First-principles data

Formula	Symmetry	Theory	Result
NaPd2Sb (sodium palladium antimonide)	Fm-3m	PBEsol	Allen–Dynes logarithmic average frequency 7.0 meV; clean-limit London penetration depth 41 nm; clean-limit coherence length 359 nm; spread of SC gap Δ(k) over the FS 63 %; λ × mean-squared phonon energy 55 meV²
Na3Ba5Pt intermetallic	I4mm	PBEsol	Allen–Dynes logarithmic average frequency 5.5 meV; λ × mean-squared phonon energy 9 meV²
SrPtAs (strontium platinum arsenide)	P6_3/mmc	PBEsol	Allen–Dynes logarithmic average frequency 9.5 meV; clean-limit London penetration depth 56 nm; clean-limit coherence length 92 nm; spread of SC gap Δ(k) over the FS 48 %; λ × mean-squared phonon energy 102 meV²
PtPdPo2	P-3m1	PBEsol	Allen–Dynes logarithmic average frequency 8.6 meV; clean-limit London penetration depth 38 nm; clean-limit coherence length 631 nm; spread of SC gap Δ(k) over the FS 44 %; λ × mean-squared phonon energy 56 meV²
SnTa2Se4 (tin tantalum selenide)	R-3m	PBEsol	Allen–Dynes logarithmic average frequency 8.1 meV; clean-limit London penetration depth 79 nm; clean-limit coherence length 38 nm; spread of SC gap Δ(k) over the FS 65 %; λ × mean-squared phonon energy 160 meV²
TiRh3H (titanium rhodium hydride)	Pm-3m	PBEsol	Allen–Dynes logarithmic average frequency 22.3 meV; λ × mean-squared phonon energy 210 meV²
Li2PdSi (lithium palladium silicide)	F-43m	PBEsol	Allen–Dynes logarithmic average frequency 19.4 meV; clean-limit London penetration depth 31 nm; clean-limit coherence length 1438 nm; λ × mean-squared phonon energy 330 meV²
scandium monosulfide (ScS)	P6_3/mmc	PBEsol	Allen–Dynes logarithmic average frequency 21.0 meV; clean-limit London penetration depth 53 nm; clean-limit coherence length 3064 nm; λ × mean-squared phonon energy 221 meV²